We ran ωB97M-V/SMD//B3LYP-D4 on the aqueous-phase reaction of HF2⁻ with Si(SiH3)2(OH)-SiH3 (Si cluster model) that breaks the Si-Si bond (1 further explicit water, etchant at 1 mol/L, associative path) (remark: this method missed its lab check; rough, as its top isn't a saddle; with so few waters the separated reactants lie too high, so the etchant seems too reactive) and found that its maximum Gibbs energy rise from the reactants or any minimum to a later transition state at 25 °C is 73.9 kJ mol⁻¹, its log10 of the per-bond transition state theory rate in s⁻¹ at 25 °C in 1 M etchant is -0.2 and its base-10 logarithm of the second-order rate constant per bond in L/(mol·s) from the Eyring equation at 25 °C and infinite dilution is -0.2.

When the reaction TiI2* → TiI* + I* on N/Ti-terminated TiN(100) is calculated with RPBE//rev-vdW-DF2 (remark: this method puts whole depositions too far uphill), the reaction energy at infinite separation of the adsorbed species is 0.99 eV.

We ran RPBE//rev-vdW-DF2 on adsorbed CCH2CH2CH(O)CHC on Ru(0001) (remark: the same calculation in rev-vdW-DF2 missed its lab check) and found that its ΔE_form with CH4, H2O and H2 gases as the energy reference is 7.15 eV.

We ran DFT-r2SCAN on a Ga atom (neighbours O at 1.82, 1.82, 1.85 and 1.90 Å; nearest metal Zn at 3.25 Å; 3.27 Å from the defect) at interstitial H (charge +1; as a hydroxyl; nearest metals Ga at 2.5 Å, Ga at 2.7 Å, In at 2.8 Å, Ga at 3.3 Å and Ga at 3.9 Å) in reduced-density amorphous InGaZnO4 (ρ = 4.75 g cm⁻³) (remark: not checked against measurements; a learned potential made the glass; includes a lasting rearrangement of the glass; without the cell's charged background, about 0.2 eV higher per unit of positive charge; with the core hole its sign may differ) and found that its initial-state contribution to the Ga 1s binding energy shift from the average over Ga atoms in the defect-free film is -0.38 eV and its defect-induced initial-state shift in the Ga 1s binding energy of the same atom is -0.21 eV.

We ran r2SCAN+rVV10 on the reaction 1/2 F2(g) → F(surface) on Mo(100) surface carrying 2.5 adsorbed fluorine atoms per nm², with no termination before adsorption (0.79 nm² slab cell) (remark: this method missed its lab check; a rebuilt layer, which a real surface needn't reach; r2SCAN+rVV10's magnetism here may be an artefact) and found that its average ΔE of reaction over the coverage range from zero to the present coverage is -4.57 eV and its interval-averaged reaction energy (coverage from 1.3/nm² to the current coverage) is -4.53 eV.

When F⁻-assisted hydrolysis of the Si–N bond in the silicon nitride cluster model SiF3-NHSiH3 in aqueous solution (plus 3 explicit H2O, etchant conc. 1 M, proceeding associatively) is calculated with B3LYP-D4/C-PCM (remark: this method missed its lab check; another path, with a much lower barrier, may be taken instead; ωB97M-V's Si-N barriers are far below those from measured etch rates), the free energy difference at 25 °C between the two points that fix the ωB97M-V barrier (upper minus lower) is 62.4 kJ mol⁻¹.

We ran optB88-vdW//r2SCAN+rVV10 on the reaction MoCl5 → MoCl5* (between the inhibitors) at a full inhibitor layer of butanethiol (bound by BuSH → C4H9S* + ½ H2; 6.1 per nm²), less one molecule per cell, on clean Cu(111) (in-plane cell area 1.48 nm²) (remark: not checked against measurements; the adsorbed precursor is ionized, so this holds only at about one per cell; the top may be a constrained point on the way into the layer) and found that its reaction barrier from the adsorbed state is 0.52 eV.

We ran CCSD(T)//ωB97X-D3(BJ) on gaseous CH2FI (name: fluoroiodomethane) (remark: not checked against measurements) and found that its adiabatic EA (anion relaxes to weakly associated fragments) is 0.98 eV.

When a single molybdenum adatom on Ta(110) whose surface layer is a quarter Cu is calculated with r2SCAN+rVV10 (remark: not checked against measurements; the added element's arrangement is assumed), the adatom migration barrier for hopping in the most favorable direction is 1.323 eV and the exchange-mechanism migration barrier of the adatom at the surface is 0.584 eV.

We ran r2SCAN + spin-orbit coupling on Y2Zn17 [R-3m] (r2SCAN structure) and found that its ρ₀λ product along a (constant mean free path approximation) is 19.9 ×10⁻¹⁶ Ω m², its (ρ₀λ)_c, constant mean free path is 18.9 ×10⁻¹⁶ Ω m² and its ρ×λ figure of merit (constant mean free path, from the isotropic average of the conductivity tensor) is 19.6 ×10⁻¹⁶ Ω m².

We ran B2GP-PLYP-D3(BJ)//ωB97X-D3(BJ) on the gas-phase dissociative ionization e⁻ + GaMe(nPr) → GaMe⁺ + nPr + 2 e⁻ (remark: not checked against measurements) and found that its 0 K thermochemical limit for the reaction is 8.99 eV.

When gas-phase negative ion formation via e⁻ + GeH2Cl2 → GeHCl2⁻ + H is calculated with PBE0-D3(BJ)//ωB97X-D3(BJ) (remark: not checked against measurements), the 0 K thermochemical limit for the reaction is 0.34 eV.

When the gas-phase dissociative electron attachment e⁻ + GeBr2 → GeBr + Br⁻ is calculated with r2SCAN-D4//ωB97X-D3(BJ) (remark: not checked against measurements), the 0 K thermochemical limit for the reaction is 0.19 eV.

When orthorhombic Pca2_1 HfO2:Sc (6.25% of cation sites) with compensating vacancies on 1.56% and additional uncompensated vacancies on 1.56% of the O sites (all stresses relaxed to zero, one SQS model Hf30Sc2O62, homogeneous (not domain-wall) switching with polar and spacer layers swapped) is calculated with HSE06 on r2SCAN+rVV10 geometries (remark: not checked against measurements; may be too low, as this method's own top may lie elsewhere; another path to the same state is lower), the ΔEsw (switching barrier) is 66.5 meV per formula unit.

We ran r2SCAN+rVV10 on the reaction O-H* + Zr(NEtMe)4 → O-Zr(NEtMe)3* + HNEtMe (first ligand exchange) on hydroxylated monoclinic ZrO2(001) surface with a bridging OH density of 7.5 nm⁻² (in-plane supercell area 1.07 nm²) (remark: crowded by its periodic images) and found that its TS distance between the H and N atoms that become bonded is 1.39 Å, its TS distance between the Zr and O atoms that become bonded is 2.17 Å, its TS bond length of the O–H bond that is cleaved is 1.14 Å, its TS bond length of the Zr–N bond that is cleaved is 2.23 Å and its lower bound on the TS imaginary frequency is 448 1/cm.

When the product complex of the gas-phase ligand exchange MoO2Cl2 + SiH(CH3)3 → MoH(O)2Cl + SiCl(CH3)3 (singlet) is calculated with ωB97X-D3(BJ), the ΔS with respect to the free reactants at 298 K and 1 bar is -152.4 J/(mol K) and the sum of Hirshfeld charges on the atoms of the first reactant is -0.12 e.

We ran r2SCAN+rVV10 on NH3 on Pt(111) bearing a (2×2) quarter layer of O at fcc sites (non-dissociative adsorption, θ = 0.94 nm⁻²) and found that its E_def(surface) is 0.08 eV, its adsorbate preparation energy is 0.01 eV, its adsorbate-surface interaction energy E_int at the adsorbed geometry is -1.49 eV, its E_ads,nl (nonlocal dispersion part of the adsorption energy) is -0.22 eV, its change in zero-point energy upon adsorption is 0.14 eV and its highest harmonic vibrational frequency of the adsorbate is 3531 1/cm.

When reacted SiMe3(NEt2) (turned into C7H20NSi (with H from the slab, with no bond to the surface)) on amorphous SiO2 with a surface OH density of 4.1 nm⁻² (areal coverage of 0.69 per square nanometer) is calculated with r2SCAN on r2SCAN+rVV10 geometries (remark: one small patch, and a learned potential made the glass; the surface is metastable, as it has a lower form; other products may be lower), the ΔE_vac relative to the adsorbate-free surface is -1.08 eV.

When a surface Hf atom (bonded to 6 O and 2 H, and to B of the adsorbate; 1.3 Å below the adsorbate-free surface's top heavy atom) beside reacted B2H6 (rearranged) on clean m-HfO2(-111) (areal coverage of 0.76 per square nanometer) is calculated with r2SCAN+rVV10 (remark: other products may be lower), the shortest Hf–O bond length is 2.07 Å, the maximum bond distance r_max(Hf–O) is 2.22 Å, the shortest Hf–H bond length is 2.23 Å, the maximum bond distance r_max(Hf–H) is 2.24 Å and the Hf–B(ads) bond length is 2.67 Å.

We ran ωB97M-V//ωB97X-D3(BJ) on dissociative ionization of gas-phase CF3OCF=CF2 by electron impact to give F⁺ + CF3OCCF2 + 2e⁻ (parent molecule: perfluoro(methyl vinyl ether)) and found that its 0 K thermochemical limit for the reaction is 22.74 eV.

When the reaction Ni(EtCp)2* + H* → Ni(EtCp)* + EtCpH* on Ni/Si-terminated NiSi(111) (EtCpH: 1-ethylcyclopentadiene) is calculated with harmonic transition-state theory on RPBE//rev-vdW-DF2 (remark: the path may rise further; only an estimate, as no saddle converged), the log10 of the forward rate constant in s⁻¹ at 200 °C, per site at unit coverages is -7.1, the log10 of the forward rate constant in s⁻¹ at 300 °C, per site at unit coverages is -3.6, the log10 of the forward rate constant in s⁻¹ at 400 °C, per site at unit coverages is -1.1 and the log10(k_rev/s⁻¹) at 300 °C, per site at unit coverages is -15.8.

We ran DFT-r2SCAN on interstitial Ti in α-AlF3 [R-3c] (remark: the guest may have taken a host atom's site) and found that its nearest-neighbor Ti-F distance (charge state +4) is 1.78 Å.

We ran transition-state theory on HSE06-D3(BJ)//r2SCAN+rVV10 on the reaction Si-H* + Hf(MeCp)2Me(OMe) → Si-Hf(MeCp)2(OMe)* + CH4 (Hf(MeCp)2Me(OMe) = methoxo(methyl)bis(methylcyclopentadienyl)hafnium) on H-terminated Si(100)-(2×1), one H per surface dimer atom (1.18 nm² periodic slab, gas held at 10 Pa) (remark: r2SCAN+rVV10 missed its lab check on sticking probabilities; with estimated vibrations) and found that its Arrhenius parameter Ea for the rate constant from the adsorbed state at 250 °C is 1.28 eV, its log10 of the first-order rate constant for reaction of the adsorbed species, in s⁻¹, at 250 °C is 0.9, its lg(k_rev/s⁻¹), T = 250 °C is 0.0 and its lg of the reactive collision probability at the surface at 250 °C is -10.6.

We ran rev-vdW-DF2 on N2H4* dissociation to NH2NH* and H* on Ir(111) with 1.2 preadsorbed methylcyclopentadienyl groups per nm² (slab cell with a surface area of 1.61 nm²) (remark: this method missed its lab check on clean surfaces' barriers; any barrier to entering the layer is left out) and found that its TS energy vs. gas-phase reactant is -0.72 eV.